Simulation summary

| compound | space group | case | method | remark | result |
|---|---|---|---|---|---|
| plutonium ruthenium silicide PuRu2Si2 | Fmmm | (001) plane strained biaxially by +3.6%, remaining dimensions unchanged | PET-OMat-S (machine-learned potential) | not the ground state | energy relative to the unstrained cell 43.54 meV/atom; mean in-plane stress, positive in tension 10.97 GPa |
| Rb2PbCl4 | C2/m | - | PET-OMat-S (machine-learned potential) | doubtful: it relaxed to a cell whose proportions differ from the given one's by over 8% | volume 35 Å³ per atom |